DFT results

At the r2SCAN ΔSCF on r2SCAN+rVV10 geometries level, a B atom (in BCl2; bonded to 2 Cl, and to N of the surface) of reacted BCl3 (split into BCl2 (on N) and Cl (on Si)) on clean β-Si3N4(10-10) surface (coverage = 0.76/nm2) (remark: not checked against measurements; other products may be lower) shows an initial-state part of the B 1s shift (relative to B bonded to 3 Cl in gaseous BCl3) of -0.56 eV.